Task: estimate the rev-vdW-DF2 result for Rh(C₂H₄)₂(acac) adsorbed on the (211) facet of rhodium precovered with 5.6 Al per square nanometre (1.78 nm² cell, acac: acetylacetonate) (remark: it may split as it lands).
Answer: d(Rh–O) in the adsorbate 2.25 Å